Si substituting for Hf in HfO2 in Pca2_1, No. 29 (charge +1, spin 1/2, about C1 symmetry, nucleus: Hf with 7 O at 2.04 to 2.32 Å, 3.54 Å from the atom with the most spin) was studied in hybrid DFT (HSE06) (remark: the electron may be partly the host's own; the isotropic part lacks core polarization), where its isotropic ¹⁷⁷Hf hyperfine coupling a equals -5.17 MHz and its axial ¹⁷⁷Hf hyperfine coupling b (A∥ = a + 2b) equals 0.15 MHz.